Simulation summary

AlIn2P3 (C222_1, orthorhombic), neutral aluminum vacancy (V_{Al}), 24-atom cell, from the pure elements by HSE06 (remark: doubtful: it includes the strain energy of another functional's geometry) -> ΔEf 6.02 eV
SnPb4S4Se (C2/m, monoclinic), neutral sulfur vacancy (V_{S}) (next to 6 Pb), 30-atom cell, from the pure elements by PET-MAD-S 1.6 (machine-learned potential) -> ΔEf 2.75 eV